First-principles data

PBEsol run on Cr4MnNiSe8 [F-43m] (remark: doubtful) finished: volume per atom = 19.3 Å^3/atom